Simulation summary

With ωB97M-V//r2SCAN+rVV10, we obtain for the reaction O-H* + Hf(OtBu)4 → O-Hf(OtBu)3* + tBuOH (Hf(OtBu)4 = tetrakis(tert-butoxo)hafnium) on amorphous WO3 with 4.1 OH per nm² (a model of tungsten's native oxide) (1.46 nm² cell) (remark: not checked against measurements; one patch of a glass that a learned potential made) a reaction energy (from the separated reactants to the adsorbed products) of -2.18 eV, a reaction energy (from the separated reactants to the separated products) of -0.92 eV and a desorption energy of the gaseous product of 1.26 eV.

Calculations on the decomposition of surface-bound CH3NC(CH3)NCH to surface-bound CH3NC(CH3)NC and hydrogen adatom on Ir(111) with RPBE//rev-vdW-DF2 (remark: not checked against measurements) yield a reaction energy (each species adsorbed separately) of -0.30 eV.

With r2SCAN+rVV10//rev-vdW-DF2, we obtain for the elementary step C2H2* → CHC* + H* on the Ru/Si-terminated (110) surface of RuSi in the CsCl structure type (remark: not checked against measurements) a reaction energy (each species adsorbed separately) of 0.42 eV.

Calculations on the reaction Hacac → C5H7O2* + H* (by C-H scission, with further changes of bonds; Hacac = acetylacetone (enol)) on clean (111) surface of platinum (1.07 nm² of surface per supercell) with rev-vdW-DF2//r2SCAN+rVV10 (remark: not checked against measurements; its electronic state is in doubt; other bonds change too) yield a reaction energy (from the separated reactants to the adsorbed products) of -1.31 eV.

Calculations on the reaction SnCl4 → SnCl3* + Cl* on dried amorphous SiO2, with strained, exposed Si and 1.4 free OH per nm² (1.45 nm² cell) with rev-vdW-DF2//r2SCAN+rVV10 (remark: not checked against measurements; one patch of a glass that a learned potential made; the slab has a lower form) yield a reaction energy (from the separated reactants to the adsorbed products) of -1.00 eV.

With optB88-vdW//rev-vdW-DF2, we obtain for the reaction Al(EtCp)* → Al* + (EtCp)* on Al/Ir-terminated IrAl(110) (remark: this method puts whole depositions too far uphill) a reaction energy (each species adsorbed separately) of 0.61 eV.

Calculations on the surface reaction MoONCl3(ads) → MoOCl3(ads) + N(ads) on the Mo/N termination of β-Mo2N(001) with RPBE//rev-vdW-DF2 (remark: this method puts whole depositions too far uphill) yield a reaction energy (each species adsorbed separately) of -1.54 eV.

Calculations on the elementary step cyclo[CCHCH2CHCHCHCH2CH]* + O* -> cyclo[CCCH2CHCHCHCH2CH]* + OH* on the Rh(111) surface with RPBE//rev-vdW-DF2 (remark: not checked against measurements) yield a reaction energy (each species adsorbed separately) of 0.22 eV.

With r2SCAN+rVV10, we obtain for the reaction RuO4 → RuO3* + O* at a full inhibitor layer of iodoethane (bound by EtI → C2H4* + I* + ½ H2; 2.5 per nm²) on clean (0001) surface of ruthenium (1.57 nm² of surface per supercell) (remark: not checked against measurements; the inhibitors move aside, over an unknown barrier) a reaction energy (from the separated reactants to the adsorbed products) of -4.25 eV.

Calculations on SiH3N(CH3)2 dissociation into N(CH3)2 and SiH3 on the Si-terminated (011) surface of IrSi (lattice axes b < a < c) with r2SCAN+rVV10//rev-vdW-DF2 (remark: not checked against measurements; a pose with a barely broken bond is lower) yield a reaction energy (each species adsorbed separately) of -0.95 eV.

Calculations on the reaction NHN* → N2* + H* on N-terminated ε-TaN(10-11) with r2SCAN+rVV10//rev-vdW-DF2 (remark: not checked against measurements) yield a reaction energy (each species adsorbed separately) of -0.34 eV.

With r2SCAN+rVV10, we obtain for the reaction EtOH → C2H5O* + H* (by C-H scission; EtOH = ethanol) on bare Cu(111) (0.88 nm² cell) (remark: not checked against measurements) a reaction energy (from the separated reactants to the adsorbed products, with the surface annealed) of 0.14 eV.

Calculations on the reaction AsH3(g) → AsH2* + H* (dissociative adsorption; AsH2 goes to the Ge atom and H to the Si atom) at the two atoms of one dimer (bare Si and bare Ge) on adsorbate-free Si0.5Ge0.5(001)-(2×1) with its in-plane lattice constrained to that of Si (−2.0%) (slab model with a 2.36 nm² lateral cell) with RPBE//r2SCAN+rVV10 (remark: not checked against measurements; one random arrangement of the alloy) yield a reaction energy (from the separated reactants to the product) of -1.50 eV.

With r2SCAN+rVV10, we obtain for the reaction O-H* + SiH3Me → O-SiH2Me* + H2 (SiH3Me = methylsilane) on amorphous HfO2 with 6.7 OH per nm² (1.19 nm² cell) (remark: not checked against measurements; one patch of a glass that a learned potential made; other bonds change too) a reaction energy (from the separated reactants to the adsorbed products) of -0.82 eV, a reaction energy (from the separated reactants to the separated products) of -0.74 eV and a desorption energy of the gaseous product of 0.08 eV.

Calculations on the reaction CH3CCCCH3* → CH3CCCCH2* + H* on Mo(110) with RPBE//rev-vdW-DF2 (remark: not checked against measurements) yield a reaction energy (each species adsorbed separately) of -0.01 eV.

Calculations on the reaction HfCl4 → HfCl3* + Cl* at a full inhibitor layer of ethanethiol (bound by EtSH → C2H5S* + ½ H2; 6.1 per nm²), less one molecule per cell, on bare W(110) (1.48 nm² cell) with rev-vdW-DF2//r2SCAN+rVV10 (remark: not checked against measurements) yield a reaction energy (from the separated reactants to the adsorbed products) of -1.20 eV.

Calculations on the etch step (*Si)SiF3 → *SiF + SiF2(g) (SiF2 leaving; once the site has reacted with 2 F2) on silicon (100)-(2×1) with a single fluorine on each dimer atom (periodic surface cell, 1.18 nm² in area) with ωB97M-V//r2SCAN+rVV10 with a CCSD(T) cluster correction (remark: not checked against measurements) yield a reaction energy (to the adsorbed products, before desorption) of 2.17 eV.

Calculations on the reaction Ti(CH3)Cl2* → Ti(CH3)Cl* + Cl* on Si-terminated C54-TiSi2(111) with r2SCAN+rVV10//rev-vdW-DF2 (remark: this method puts whole depositions too far uphill; a pose that displaces a surface atom is lower) yield a reaction energy (each species adsorbed separately) of 0.03 eV.

With r2SCAN+rVV10//rev-vdW-DF2, we obtain for TaF(ads) + H(ads) → Ta(ads) + HF(ads) on Al-terminated Al3Ta(110) (remark: this method puts whole depositions too far uphill) a reaction energy (each species adsorbed separately) of 2.26 eV.

Calculations on the reaction CO* → C* + O* on Ni/Si-terminated NiSi(111) with r2SCAN+rVV10//rev-vdW-DF2 (remark: not checked against measurements; the surface itself rearranges) yield a reaction energy (each species adsorbed separately) of -1.48 eV.

Calculations on the reaction O-H* + MoO2Cl2 → O-MoO2Cl* + HCl at a full inhibitor layer of bis(dimethylamino)dimethylsilane (bound by SiMe2(NMe2)2 + H* → SiC4H12N* + C2H7N; 2.3 per nm²) on hydroxylated monoclinic ZrO2 (-111) surface with a bridging OH density of 4.5 nm⁻² (1.33 nm² of surface per supercell) with rev-vdW-DF2//r2SCAN+rVV10 (remark: not checked against measurements; other bonds change too; the reference layer relaxed to a lower form) yield a reaction energy (from the separated reactants to the separated products) of 0.97 eV.

Calculations on the reaction Pt(MeCp)* + H* → Pt* + MeCpH* on Si-terminated PtSi(011) (axes b < a < c) (MeCpH: 1-methylcyclopentadiene) with rev-vdW-DF2 (remark: this method puts whole depositions too far uphill) yield a reaction energy (each species adsorbed separately) of 0.19 eV.

With HSE06-D3(BJ)//r2SCAN+rVV10, we obtain for the reaction N-AlMe(OiPr)* + NH2 → N-AlMe(OCMe2)* + NH3 (hydrogen abstraction by a radical; following N-H* + AlMe2(OiPr) → N-AlMe(OiPr)* + CH4; the grafted Al is bonded to one N and one NH2 of the surface) on AlN(10-10) with every surface Al capped by one NH2 and every surface N by one H (simulation box cross-sectional area: 0.93 nm2) (remark: not checked against measurements) a reaction energy (from the separated reactants to the separated products) of -0.80 eV, a reaction energy (from the separated reactants to the adsorbed products, before desorption) of -1.06 eV and a desorption energy of the gaseous product of 0.26 eV.

With RPBE//r2SCAN+rVV10, we obtain for the etch step (*N)2(*NH)Si(NH2) + HF(g) → (*N)2SiF(NH2)···*NH2 (HF adding across the Si-N back bond (to *NH), with a neighbouring group of the surface as the proton's relay) on Si3N4 (amorphous, surface NH2: 4.3 nm⁻², surface NH: 4.3 nm⁻²) (at the Si that starts bonded to N at 1.71, N at 1.71, N at 1.81 and N at 1.85 Å, 1.16 nm² cell) (remark: not checked against measurements; its edge-sharing tetrahedra may be unusually reactive; one patch of a glass that a learned potential made; one site of one small amorphous model; other bonds change too; the surface is metastable, as it has a lower form) a reaction energy (from the separated reactants to the product) of -2.65 eV.

Calculations on detachment of CH2CHCH from surface-bound Ni(CH2CHCH), with both CH2CHCH and Ni staying adsorbed, on Ni(111) with rev-vdW-DF2 (remark: this method puts whole depositions too far uphill) yield a reaction energy (each species adsorbed separately) of 0.19 eV.

Calculations on the reaction CHNH* → CH* + NH* on Si-terminated tetragonal MoSi2(112) with rev-vdW-DF2 (remark: not checked against measurements; the surface itself rearranges) yield a reaction energy (each species adsorbed separately) of -1.28 eV.

With r2SCAN+rVV10//rev-vdW-DF2, we obtain for the reaction (Cp)* → cyclo[CCHCHCHCH]* + H* on Si-terminated ZrSi2(021) (axes c < a < b) (remark: not checked against measurements) a reaction energy (each species adsorbed separately) of -0.57 eV.

Calculations on Cl atom transfer from adsorbed SiCl2CH3 to the Si-terminated (112) surface of tetragonal WSi2, leaving SiClCH3* with RPBE//rev-vdW-DF2 (remark: not checked against measurements) yield a reaction energy (each species adsorbed separately) of -0.17 eV.

With rev-vdW-DF2, we obtain for the elementary step Al(C2H5)3Cl* + RhCl2* → Al(C2H5)2Cl* + Rh(C2H5)Cl2* on Al/Rh-terminated RhAl(110) (remark: this method puts whole depositions too far uphill) a reaction energy (each species adsorbed separately) of -0.75 eV.